DFT results

- tantalum niobium phosphide (TaNbP₂) in P4/mmm, tetragonal: DFT-PBEsol elastic constant C33 442.8 GPa, elastic constant C44 44.15 GPa, Drude plasma energy (mean over directions) 7.873 eV, Drude plasma energy (in the basal plane) 7.970 eV, Drude plasma energy (along c) 7.676 eV, resistivity times mean free path, ρλ (mean over directions) 5.940 10⁻¹⁶ Ω m²
- intermetallic RuCu₂Al₃ in P4/mmm, tetragonal: DFT-PBEsol elastic constant C33 227.7 GPa, elastic constant C44 108.3 GPa, Poisson's ratio (Hill average) 0.268, longitudinal speed of sound in a polycrystal 6.410 km/s, transverse speed of sound in a polycrystal 3.611 km/s, elastic Debye temperature 508.1 K